Calculated properties

BaHAt in P4/nmm, tetragonal by r2SCAN → relative permittivity εr (electronic contribution, averaged over directions) 4.586, orientationally averaged refractive index in the long-wavelength limit 2.142, birefringence (ne − no) 0.006
Hf₄Si₂AsPTe₄ in I4̄2m, tetragonal by r2SCAN+D3(BJ) → theoretical density 8.572 g/cc, average nearest-neighbor distance 2.744 Å, lattice parameter along the a axis 5.190 Å, unit-cell parameter c 19.94 Å, average nearest-neighbor distance around As (CN = 8) 2.675 Å, average nearest-neighbor distance around P (CN = 8) 2.648 Å
Sc₂AsTe in P6₃/mmc, hexagonal, -2% biaxial strain in the (0001) plane by r2SCAN → near-Fermi-level density of states (DOS, window half-width ≈ 0.2 eV) 0.511 states/eV per atom, total energy per atom referenced to zero strain 8.252 meV per atom, ⟨σ∥⟩ (tension positive) -2.998 GPa
Ag2SiSeTe2 in Cmc21 by BEEF-vdW → electron effective mass 0.10 mₑ
Y6P3TeS2 in C2/m, +3.38% shear strain between [100] and [010] by PET-OMAD-S (machine-learned potential) → total energy per atom referenced to zero strain 4.239 meV per atom, shear stress σs 1.825 GPa
Zr2NbC2 in C2/c, on the lattice of Ta2NbC2 by HISS → near-Fermi-level density of states (DOS, window half-width ≈ 0.2 eV) 0.356 states/eV per atom
SrPtO₃ in Cmcm, orthorhombic by PET-OMat-S+D3(BJ) (machine-learned potential) → G_VRH 69.49 GPa, VRH Young's modulus 181.2 GPa, polycrystalline Poisson's ratio ν (Hill average) 0.304, longitudinal sound velocity vl (polycrystalline) 5.313 km s⁻¹, vt (polycrystal) 2.821 km s⁻¹, θD from elastic constants 403.6 K
LiSc₂BiO₆ in R3, rhombohedral, at 8 GPa by vdW-DF2 → V/N 12.2 A^3/atom
BeZn₄S₂Se₃ in R3m, rhombohedral by r2SCAN+rVV10 → V/N 20.2 A^3/atom
ScCoAgZn in Imm2, orthorhombic by HSE06 → V/N 16.4 A^3/atom
Sr₂Mg₃AsP₇ in Cm, monoclinic by PBEsol (remark: doubtful) → static k value 23.6
Ca₃La₃AsP₂S₃ in Cm, monoclinic by HISS → compression modulus 63 GPa
TaTiW4Mo2 in P-4m2 by r2SCAN+D3(BJ) → near-Fermi-level density of states (DOS, window half-width ≈ 0.2 eV) 0.547 states/eV per atom
YGe₂TaO₈ in I4̄m2, tetragonal by MACE-MPA-0 (machine-learned potential) → G_VRH 75.62 GPa, VRH Young's modulus 199.8 GPa, elastic constant C11 309.4 GPa, elastic constant C12 74.47 GPa, elastic constant C13 131.6 GPa, elastic constant C33 418.3 GPa
AlPSiSe in P3m1, trigonal, on the lattice of AlAsSiSe by HSE06+D3(BJ) → calculated direct gap Eg,dir 1.996 eV
Ga₅AlAs₂Sb₄ in P3m1, trigonal by PBEsol (remark: without LO-TO splitting) → top zone-centre optical mode 322 cm⁻¹